Task: estimate the EV93 result for the (112̄0) surface plane of trigonal AuCu₃Sn₂Bi₂ (P3m1, no. 156) (4.3 Å film) (remark: doubtful).
Answer: density of states within about 0.2 eV of the Fermi level 0.345 states/eV per atom

Q: What does r²SCAN give for the (311) surface plane of L12 Fe₃Pt (6.6 Å film)?
A: The density of states within about 0.2 eV of the Fermi level is 0.819 states/eV per atom, the spin polarisation near the Fermi level is -67.71 % and the largest spin moment on one atom is 3.271 μB.

Task: estimate the HSE result for a (100) film of SrPtAuSn2 (about 9 Å thick (on the ordered crystal's own axes), with In for the outermost Sn) (remark: doubtful).
Answer: density of states within about 0.2 eV of the Fermi level 0.398 states/eV per atom

Q: What does GGA-PBEsol give for the (010) surface plane of orthorhombic NiAgIn₂ (Imm2, no. 44) (8.6 Å film) (remark: doubtful: the cells may differ in a second way, such as a distortion that only some of them made, so their differences needn't come from the stated change)?
A: The density of states within about 0.2 eV of the Fermi level is 0.499 states/eV per atom.

Q: What does HSE give for BaMg5Pt2 (Immm)?
A: The density of states within about 0.2 eV of the Fermi level is 0.460 states/eV per atom.

Q: What does DFT-LDA give for monoclinic InAlBSb₃ (Cm, no. 8)?
A: The density of states within about 0.2 eV of the Fermi level is 0.033 states/eV per atom.

Task: estimate the r²SCAN+SOC result for triclinic SnHgS₂ (P1̄, no. 2).
Answer: density of states within about 0.2 eV of the Fermi level 0.326 states/eV per atom

Task: estimate the GGA-PBEsol result for orthorhombic Nb₅Te (Cmmm, no. 65).
Answer: density of states within about 0.2 eV of the Fermi level 0.731 states/eV per atom

Task: estimate the DFT-LDA result for the (010) surface plane of orthorhombic Ti₅In (Amm2, no. 38) (8.8 Å film).
Answer: density of states within about 0.2 eV of the Fermi level 1.511 states/eV per atom

Task: estimate the r²SCAN result for the (110) surface plane of tetragonal Fe₃Pd₅ (P4/mmm, no. 123) (9.6 Å film).
Answer: density of states within about 0.2 eV of the Fermi level 0.623 states/eV per atom, spin polarisation near the Fermi level -65.38 % and largest spin moment on one atom 3.400 μB

Task: estimate the r²SCAN+SOC result for the (100) surface of BaCa2Au2 (I4/mmm) (7.2 Å film).
Answer: density of states within about 0.2 eV of the Fermi level 0.671 states/eV per atom

Task: estimate the DFT-LDA result for the (010) surface of Ti2Ni (Cmcm) (8.6 Å film).
Answer: density of states within about 0.2 eV of the Fermi level 1.375 states/eV per atom

Task: estimate the GGA-PBEsol result for the (110) surface plane of tetragonal Mg₄ScRh₅ (P4/mmm, no. 123) (4.4 Å film).
Answer: density of states within about 0.2 eV of the Fermi level 1.059 states/eV per atom

Q: What does vdW-DF-cx give for the (10-11) surface of Rh3Sn4 (R-3m) (10.5 Å film)?
A: The density of states within about 0.2 eV of the Fermi level is 0.572 states/eV per atom.

Q: What does r²SCAN+D3(BJ) give for the (001) surface plane of tetragonal IrIn₂O₆ (P4₂/mnm, no. 136) (14.7 Å film)?
A: The density of states within about 0.2 eV of the Fermi level is 0.200 states/eV per atom, the spin polarisation near the Fermi level is 79.45 % and the largest spin moment on one atom is 1.221 μB.

Q: What does HSE give for the (100) surface of Zr6PdIn (I4/mmm) (11.0 Å film)?
A: The density of states within about 0.2 eV of the Fermi level is 0.925 states/eV per atom.